Computed values

With ωB97M-V//PBE0-D3(BJ), we obtain for the gas-phase reaction Ge(SiH3)Cl3 → GeCl3 + SiH3 an enthalpy of bond dissociation at 298 K of 294.1 kJ mol⁻¹, a reaction free energy at 298 K and 1 bar of 245 kJ mol⁻¹, a reaction free energy at 500 K and 1 bar of 211 kJ mol⁻¹ and a reaction free energy at 700 K and 1 bar of 177 kJ mol⁻¹.
Calculations on the reaction Si-N + H2 → Si-H + H-N of one molecule with one Si-N bond in amorphous SiBCN containing 8 atomic percent hydrogen (modeled as Si28B24N54C8H10) (at one 1.97 Å bond picked for a low transition state, with the attacked Si bonded to 4 N, and the leaving N to 1 B and 3 Si at angles of 82°, 106° and 126° to the bond, with the molecule beside it, before it reacts) with r2SCAN+rVV10 (remark: the glass is a bond-switching model) yield a d(Si–N) between the attacked and leaving atoms of 1.97 Å, a Si–H distance (attacked atom to the molecule's attacking atom) of 4.37 Å, a H(attacking)–H(transferred) distance of 0.75 Å and a separation between the departing nitrogen and the hydrogen being transferred of 3.26 Å.
Calculations on MgO [Fm-3m, #225] (under (001)[110] shear, all other stress components relaxed) with r²SCAN yield a length of the most stretched Mg–O bond at 0% shear strain of 2.098 Å, a length of the most stretched Mg–O bond at 1.4% shear strain of 2.098 Å, a length of the most stretched Mg–O bond at 3.5% shear strain of 2.101 Å, a length of the most stretched Mg–O bond at 7% shear strain of 2.111 Å, a length of the most stretched Mg–O bond at 10.5% shear strain of 2.128 Å and a length of the most stretched Mg–O bond at 14% shear strain of 2.153 Å.
With LDA, we obtain for Y–Si co-doped polar o-phase HfO2 (Pca2_1) with Y on 6.25% and Si on 3.12% of cation sites, compensated by vacancies on 1.56% of O sites (σ = 0, Hf29Y2SiO63 SQS (one configuration), monodomain, direction 1 = longest axis, direction 3 = +P defined from the fluorite structure) (remark: not checked against measurements) a stress-form piezoelectric constant (e33) of -0.83 C m⁻², a stress-form piezoelectric constant (e31) of -0.54 C m⁻², a stress-form piezoelectric constant (e32) of -0.91 C m⁻², a stress-form piezoelectric constant (e15) of 0.13 C m⁻² and a stress-form piezoelectric constant (e24) of 0.78 C m⁻².
Calculations on interstitial chromium in CuAu-ordered AlAs2Ga (ordered alloy, under the most favorable growth conditions for the defect, Δμ_Cr = -0.07 eV relative to the elemental phase) with r2SCAN with HSE06 band edges (remark: a lower state may be missing; the defect may not keep this charge in a larger cell; an unsure finite-size correction; not checked against measurements) yield a charge-state +3 formation energy (EF at the VB maximum) of 1.57 eV.
With r2SCAN+rVV10, we obtain for a supported Sn_4 cluster on a graphene sheet (most stable three-dimensional or standing geometry) (remark: the heaped form may be barely stable, or a saddle) a d_min(Sn-Sn) in the cluster of 2.82 Å, a nearest-neighbor distance to a surface C atom of 3.75 Å, a total Bader charge of the cluster of 0.05 e, a sum of the Hirshfeld spin moments of the cluster atoms of 0.0 μB and a cluster/support interaction energy with the isolated cluster kept at its adsorbed geometry (positive for attraction) of 0.37 eV.
Calculations on interstitial Fe in 4H-SiC [P63mc] (net spin 3 μB at charge +1 and 2 μB at charge 0, in a metastable form at charge 0) with HSE06 yield a donor level (0/+) above Ev of 2.18 eV and a donor level (0/+) below Ec of 0.96 eV.
With ωB97M-V/SMD//B3LYP-D4, we obtain for Si–O bond cleavage in Si(OSiH3)2(OH)-OSiH3 (a cluster model of SiO2) by HCl in aqueous solution (3 extra explicit H2O, [preassociated etchant] = 1 M, associative alternative to the lowest-energy path found) (remark: this method missed its lab check) an activation free energy at 25 °C (largest rise from the reactants or any earlier minimum) of 88.8 kJ mol⁻¹.
With HSE06 (relaxed in HSE06), we obtain for interstitial H in a-InGaZnO4 at a reduced density of 5.53 g/cm³ (average over samples) (remark: a learned potential made the glass; not checked against measurements; the RPA puts such levels lower in energy) an Ec − E(+1/-1) between the ground-state sites of the two charge states (q = -1: hydride only) of -0.69 eV.
Calculations on the reaction SiClF3* → SiClF2* + F* on Ni/Si-terminated NiSi(111) with harmonic transition-state theory on RPBE//rev-vdW-DF2 (remark: the saddle is mainly another motion than the bond's breaking) yield a log10(k_rev/s⁻¹) at 300 °C, per site at unit coverages of -4.0 and a log10 of the reaction probability per gas-surface collision at 300 °C of -13.3.
Calculations on tetragonal HfO2 in P42/nmc with Gd at 6.25% and Sc at 6.25% of the cation sites and O vacancies at 3.12% of the O sites for charge neutrality (zero external stress, random alloy modelled by one Hf28Gd2Sc2O62 SQS) with HSE06 (remark: not checked against measurements; the tetragonal cell is distorted, and is tetragonal only on average; 4f levels left out) yield a calculated band gap (counting any defect levels) of 5.9 eV.
Calculations on an unsupported nanowire of diameter 1.24 nm with its axis along [0001], made of Os [P6_3/mmc, #194] (37 atoms/cell) with RPBE on rescaled r2SCAN geometries (remark: not checked against measurements) yield an excess energy with respect to bulk at 0 K of 1.042 eV atom⁻¹ and a surface excess energy based on nominal area at 0 K of 3.62 J/m^2.